{"formula": "MnIr8", "sg": "I4/mmm", "xc": "MS-PBEl", "magnetic moment per atom [μ_B/atom]": 0.2}
{"formula": "VPd3", "sg": "Pm-3m", "case": "+0.8% biaxial strain in the (111) plane", "xc": "WC", "remark": "not the ground state; doubtful", "magnetic moment per atom [μ_B/atom]": 0.3}